First-principles data

Ag2GaAl in C2/c by r²SCAN -> elastic tensor component C44 40.5 GPa, elastic tensor component C55 28.7 GPa, elastic tensor component C66 34.9 GPa, elastic tensor component C15 -0.2 GPa, elastic tensor component C25 0.0 GPa, elastic tensor component C35 0.6 GPa
Sc4C7 in P2_1/c by r²SCAN -> elastic tensor component C44 67.7 GPa, elastic tensor component C55 76.2 GPa, elastic tensor component C66 82.5 GPa, elastic tensor component C15 5.0 GPa, elastic tensor component C25 5.1 GPa, elastic tensor component C35 -1.9 GPa
K6Pb2O5 in P-1 by r²SCAN -> elastic tensor component C45 -2.7 GPa, elastic tensor component C46 0.8 GPa, elastic tensor component C56 -0.6 GPa
KTbGeS4 in P2_1 by r²SCAN+rVV10 -> elastic tensor component C44 10.0 GPa, elastic tensor component C55 15.2 GPa, elastic tensor component C66 18.1 GPa, elastic tensor component C15 -9.7 GPa, elastic tensor component C25 0.1 GPa, elastic tensor component C35 0.6 GPa
Cs in Fm-3m by r²SCAN -> elastic tensor component C11 1.9 GPa, elastic tensor component C12 1.7 GPa, elastic tensor component C44 1.2 GPa
Ge7Si9 in P1 by r²SCAN -> elastic tensor component C24 0.0 GPa, elastic tensor component C25 0.0 GPa, elastic tensor component C26 0.0 GPa, elastic tensor component C34 0.0 GPa, elastic tensor component C35 0.0 GPa, elastic tensor component C36 -0.1 GPa
Pd3In8Ga in Pm-3m by r²SCAN -> elastic tensor component C11 108 GPa, elastic tensor component C12 60.0 GPa, elastic tensor component C44 29.7 GPa
Sr3CaCoO6 in R-3c by r²SCAN+U -> elastic tensor component C11 196 GPa, elastic tensor component C12 73.4 GPa, elastic tensor component C13 57.9 GPa, elastic tensor component C33 252 GPa, elastic tensor component C44 63.7 GPa, elastic tensor component C14 0.8 GPa